{"compound": "an O vacancy with added S near the interface of amorphous Al2O3 on amorphous InGa3Zn2O8", "system": "0.7 Å into the amorphous Al2O3 from interface 1", "method": "r2SCAN", "remark": "one site in one model; one charge is only metastable; the glass itself may hold the carrier; includes a wider rearrangement of the stack; an unsure charge correction; its depth differs with its charge; the same calculation in HSE06 missed its lab check", "defect level (+4/+3) above E_V of a-InGa3Zn2O8 [eV]": -0.10, "defect level (+2/0) above E_V of a-InGa3Zn2O8 [eV]": 1.82}
{"compound": "N-decorated O vacancy near the interface of amorphous HfO2 on amorphous InGa3Zn2O8", "system": "0.2 Å into the amorphous HfO2 from interface 1", "method": "HSE06", "remark": "one site in one model; the glass itself may hold the carrier; the passivant doesn't stay bonded at the defect; includes a wider rearrangement of the stack; this method missed its lab check", "defect level (+4/+3) above E_V of a-InGa3Zn2O8 [eV]": 1.98}